First-principles data

When intermetallic NbCoNiRh (space group Pmmm) is calculated with r²SCAN, the ⟨q_Bader⟩(Nb) is 1.33 e, the ⟨q_Bader⟩(Co) is -0.20 e, the ⟨q_Bader⟩(Ni) is -0.34 e and the ⟨q_Bader⟩(Rh) is -0.79 e.
We ran r²SCAN+rVV10 on C8H2O3Br2 (space group P-1) and found that its ⟨q_Bader⟩(C) is 0.39 e, its ⟨q_Bader⟩(H) is 0.16 e, its ⟨q_Bader⟩(O) is -1.17 e and its ⟨q_Bader⟩(Br) is 0.01 e.
We ran r²SCAN+U+rVV10 on Na3Tl3CoBr8 (sodium thallium cobalt bromide) (space group R-3m) and found that its ⟨q_Bader⟩(Na) is 0.87 e, its ⟨q_Bader⟩(Tl) is 0.67 e, its ⟨q_Bader⟩(Co) is 1.16 e and its ⟨q_Bader⟩(Br) is -0.73 e.
We ran r²SCAN+rVV10 on Sc5SbTe4 (space group Immm) and found that its ⟨q_Bader⟩(Sc) is 1.53 e, its ⟨q_Bader⟩(Sb) is -1.74 e and its ⟨q_Bader⟩(Te) is -1.47 e.
When Ca3Ir2Ge2 (calcium iridium germanide) (space group Pbcm) is calculated with r²SCAN, the ⟨q_Bader⟩(Ca) is 1.36 e, the ⟨q_Bader⟩(Ir) is -1.48 e and the ⟨q_Bader⟩(Ge) is -0.57 e.
We ran r²SCAN+rVV10 on InPS4 (space group P-1) and found that its ⟨q_Bader⟩(In) is 1.46 e, its ⟨q_Bader⟩(P) is 1.50 e and its ⟨q_Bader⟩(S) is -0.74 e.
We ran r²SCAN+rVV10 on ordered TlBr0.5Cl0.5 (space group P4/mmm) and found that its ⟨q_Bader⟩(Tl) is 0.70 e, its ⟨q_Bader⟩(Br) is -0.66 e and its ⟨q_Bader⟩(Cl) is -0.74 e.
We ran r²SCAN on CoRh2Ir9 (space group P4/mmm) and found that its ⟨q_Bader⟩(Co) is 0.62 e, its ⟨q_Bader⟩(Rh) is 0.17 e and its ⟨q_Bader⟩(Ir) is -0.11 e.